Formula & Symmetry & Case & Method & Remark & Result \\
\hline
Ti$_4$TaAl$_5$ & P4/mmm, tetragonal & (110) surface, 4.0 Å thick layer & r²SCAN & - & surface energy 1.9 J/m2 \\
RuPt2Ni2Al5 & P4mm & neutral Pt vacancy (next to 8 Al, 1 Ni, 4 Pt and 1 Ru), 40-atom cell & HSE & - & density of states within about 0.4 eV of the Fermi level 0.294 states/eV per atom \\
MnAu$_4$Ag & P4/mmm, tetragonal & (101) surface, 12.5 Å thick layer & BEEF-vdW & not the ground state & density of states within about 0.2 eV of the Fermi level 0.375 states/eV per atom; largest spin moment on one atom 4.105 μB \\
trigonal In₃SSeTe & P3m1, no. 156 & - & HSEsol & - & calculated widest gap near the Fermi level 0.848 eV; calculated gap between filled and empty levels 0.848 eV \\
ilmenite NiTiO$_3$ & R$\bar{3}$, rhombohedral & substitutional Ag impurity at the Ni site, 1 of 8 replaced & GGA-PBEsol & not the ground state & net spin moment of the cell 13 μB; largest spin moment on one atom 1.478 μB \\
Fe$_5$Ga$_3$ & Cmmm, orthorhombic & - & GGA-PBEsol & - & volume 12 Å³/atom \\
perovskite YGaO3 & Pnma & - & HSE06+BSE & - & refractive index at 589 nm with excitons 2.120 \\
6H-Ba$_4$Ta$_2$O$_9$ & P6$_3$/m, hexagonal & substitutional Cd impurity at the Ta site, 1 of 4 replaced & r²SCAN & - & lattice constant a 6.085 Å; lattice constant c 16.86 Å; mean distance from the doped site to its 3 nearest neighbours 2.124 Å; change in volume per atom 1.662 % \\
Zn$_2$Sn$_2$BiAsSb$_2$ & P1, triclinic & - & HSE & doubtful: it includes the strain energy of another functional's geometry & energy of mixing from ZnSnAsSb and ZnSnBiSb in the Cc structure 8.667 meV/atom \\
SrPd$_6$Si$_4$ & P$\bar{6}$m2, hexagonal & neutral Si on the Pd site (11-fold site), 33-atom supercell, elemental reference states & BEEF-vdW & doubtful: it includes the strain energy of another functional's geometry & formation energy 2.3 eV \\
ZrTi$_2$MoZn$_2$ & Cmmm, orthorhombic & - & AM05 & - & volume 16 Å³/atom \\
GaBr2 & - & (001) film, about 10 Å thick, with Cl for the outermost Br & HSE & - & calculated smallest direct gap 4.180 eV \\
BaZn$_2$AsSb & P4/nmm, tetragonal & (100) surface, 9.7 Å thick layer & GGA-PBEsol & - & work function 3.6 eV \\
La6CO5 & C2/m & - & HSE & - & density of states within about 0.4 eV of the Fermi level 0.298 states/eV per atom \\
NiSe$_6$F$_2$ & C2/m, monoclinic & - & rev-vdW-DF2 & doubtful & lattice constant c 4.163 Å \\
Sr$_2$Ag$_3$GaAl$_4$ & P$\bar{4}$m2, tetragonal & neutral Ag vacancy (4-fold site), 30 atoms per supercell & GGA-PBEsol & - & density of states within about 0.4 eV of the Fermi level 0.471 states/eV per atom \\
HfZr2Rh2NiAl3 & Cm & neutral Hf-on-Rh antisite, 27-atom cell & r²SCAN & - & density of states within about 0.4 eV of the Fermi level 0.520 states/eV per atom \\
Pt$_4$NiCu$_5$ & C2/m, monoclinic & (110) surface, 10.9 Å thick layer & GGA-PBEsol & - & mean distance to the nearest neighbour 2.535 Å; distance between the film's outermost nuclei 9.878 Å; shortest distance between two atoms 2.501 Å \\
TiGeTe4 & Cmc21 & Sb substituting for Te (site 4 of 4), 1 in 24 & r2SCAN+D3(BJ) & - & calculated widest gap near the Fermi level 0.215 eV; calculated gap between filled and empty levels 0.000 eV \\
SrAuAs & P$\bar{6}$m2, hexagonal & (11$\bar{2}$0) surface, 6.7 Å thick layer & optPBE-vdW & doubtful: it includes the strain energy of another functional's geometry & surface energy 0.8 J/m2 \\
ZnTe & P6$_4$22, hexagonal & substitutional Cr impurity at the Zn site, 1 of 12 replaced & LDA & - & net spin moment of the cell 4 μB; largest spin moment on one atom 4.139 μB \\
orthorhombic MgSnN$_2$ & - & (100) surface, 11.8 Å thick layer & HISS & - & electron affinity 3.9 eV \\
SrTaIr & P4/nmm, tetragonal & - & PET-MAD-S 1.6 (machine-learned potential) & without LO-TO splitting & highest zone-center phonon 202 cm-1 \\
SrY$_2$Ni$_4$Ga$_2$ & C2/m, monoclinic & - & r2SCAN+rVV10 & - & density of states within about 0.4 eV of the Fermi level 0.618 states/eV per atom \\